| crystal | space group | system | functional | result | expt. |
|---|---|---|---|---|---|
| LaIrSi3 | I4mm | neutral Ir vacancy, 25-atom cell, from the pure elements | PET-MAD-S 1.6 (machine-learned potential) | defect formation energy 3.75 eV | - |
| galena (PbS) | Fm-3m | - | rSCAN | theoretical lowest direct bandgap 0.752 eV | smallest direct gap = 0.41 eV (rocksalt, 300 K) |